First-principles data

1. Ge13Sn (Cm): DFT (PBE) mean atomic volume 24.8 Å³ per atom